First-principles data

With HSE06, we obtain for Cu3SbSe3 [Pnma] a calculated Eg^dir of 1.52 eV. With HSE06, we obtain for the sodium gallium phosphide NaGaP [C2/m, No. 12] a calculated Eg^dir of 1.39 eV. With HSE06, we obtain for K2SrTaNb5Cl18 [P1, No. 1] a calculated Eg^dir of 1.68 eV, a calculated band gap in the presence of spin-orbit coupling of 1.65 eV, a volumetric mass density of 3.54 g/cm3 and a signed distance to the hull of all other phases (positive above) of -1 meV atom⁻¹. Calculations on ordered Mg0.75Cd0.25O [Pmn2_1, No. 31] with HSE06 yield a calculated Eg^dir of 3.85 eV. With HSE06, we obtain for TlAsO2 [Cc] a calculated Eg^dir of 3.37 eV. Calculations on langasite-type Sr3Ga3NbSi2O14 with HSE06 yield a calculated Eg^dir of 5.43 eV and a calculated band gap in the presence of spin-orbit coupling of 5.34 eV. With HSE06, we obtain for the magnesium oxide MgO a calculated Eg^dir of 6.61 eV. As measured, it has a band gap of 7.83 eV. With HSE06, we obtain for Ag24SeS7F8 [R3, No. 146] a calculated Eg^dir of 1.03 eV. With HSE06, we obtain for Sr2LuNbO6 [P21/c] a calculated Eg^dir of 4.88 eV. Calculations on Cs2Sr2(CO3)3 [I213] with HSE06 yield a calculated Eg^dir of 6.52 eV and a calculated band gap in the presence of spin-orbit coupling of 6.52 eV. Calculations on chalcopyrite MgGeP2 with r2SCAN yield a calculated Eg^dir of 1.73 eV. In the lab, MgGeP2 (sphalerite, F-43m) shows a band gap of 2.0 eV. With HSE06, we obtain for Ga4SnSb2Te [I-42m, No. 121] a calculated Eg^dir of 0.68 eV and a calculated band gap in the presence of spin-orbit coupling of 0.46 eV. Calculations on NiAsO3 [P1, No. 1] with HSE06 yield a calculated Eg^dir of 4.40 eV. With HSE06, we obtain for the copper indium gallium sulfide Cu2InGaS4 [I-4, No. 82] a calculated Eg^dir of 1.67 eV and a calculated band gap in the presence of spin-orbit coupling of 1.66 eV. Calculations on GeSi2H [P-3m1, No. 164] with HSE06 yield a calculated Eg^dir of 1.37 eV, a volumetric mass density of 2.64 g/cm3 and a signed distance to the hull of all other phases (positive above) of 38 meV atom⁻¹. With PBE0, we obtain for Sc2Ge2O7 [Fd-3m] a calculated Eg^dir of 6.50 eV, a volumetric mass density of 5.23 g/cm3 and a signed distance to the hull of all other phases (positive above) of 19 meV atom⁻¹. Calculations on the bismuth cadmium selenide Bi4CdSe7 [P-3m1, No. 164] with HSE06 yield a calculated Eg^dir of 0.89 eV. With HSE06, we obtain for LiHfON [I4_1md, No. 109] a calculated Eg^dir of 4.19 eV and a calculated band gap in the presence of spin-orbit coupling of 3.75 eV. With HSE06, we obtain for Cu2Ga2TeSe3 [C2] a calculated Eg^dir of 1.35 eV and a calculated band gap in the presence of spin-orbit coupling of 1.24 eV. Calculations on 2H delafossite YCuO2 with r2SCAN+U+rVV10 yield a calculated Eg^dir of 3.49 eV. Calculations on Ag2ZnSiO4 [Pc, No. 7] with HSE06 yield a calculated Eg^dir of 2.30 eV, a calculated band gap in the presence of spin-orbit coupling of 2.17 eV, a volumetric mass density of 5.87 g/cm3 and a signed distance to the hull of all other phases (positive above) of 12 meV atom⁻¹. With HSE06, we obtain for the calcium neodymium tantalum oxide Ca2NdTaO6 [Pc, No. 7] (remark: 4f levels left out) a calculated Eg^dir of 6.07 eV. Calculations on the silver scandium telluride AgScTe2 [P-3m1, No. 164] with HSE06 yield a calculated Eg^dir of 1.68 eV and a calculated band gap in the presence of spin-orbit coupling of 0.54 eV. With HSE06, we obtain for the mercury thallium telluride Hg6Tl2Te [C2/c, No. 15] a calculated Eg^dir of 0.21 eV and a calculated band gap in the presence of spin-orbit coupling of 0.00 eV. Calculations on CuAl3As2Se2 [P-4m2, No. 115] with HSE06 yield a calculated Eg^dir of 2.02 eV. With HSE06, we obtain for the thulium bismuth telluride TmBiTe3 [P2_1/m, No. 11] (remark: 4f levels left out) a calculated Eg^dir of 1.79 eV. Calculations on Ag2SiS3 [P2_1/c, No. 14] with HSE06 yield a calculated Eg^dir of 2.72 eV and a calculated band gap in the presence of spin-orbit coupling of 2.51 eV. With HSE06, we obtain for Ba2HfTiO6 [P4mm] a calculated Eg^dir of 4.09 eV and a calculated band gap in the presence of spin-orbit coupling of 4.05 eV. Experimentally, BaHf0.5Ti0.5O3 (alloy, amorphous) has an optical gap of 4.6 eV (film, direct allowed transition fit, spectroscopic ellipsometry). Calculations on minrecordite CaZn(CO3)2 with HSE06 yield a calculated Eg^dir of 7.09 eV, a volumetric mass density of 3.46 g/cm3 and a signed distance to the hull of all other phases (positive above) of 11 meV atom⁻¹. Experimentally, it has a density of 3.45 g/cm³ (minrecordite, given as specific gravity). Calculations on the calcium manganese tantalum oxide Ca2MnTaO6 [P2_1/m, No. 11] with HSE06 yield a calculated Eg^dir of 2.49 eV. With HSE06, we obtain for Eu2SiS4 [P2_1/m, No. 11] a calculated Eg^dir of 2.04 eV. Calculations on the bismuth gallium oxide Bi3GaO6 [Cm, No. 8] (treated as non-magnetic) with r2SCANh yield a calculated Eg^dir of 3.57 eV and a volumetric mass density of 8.45 g/cm3.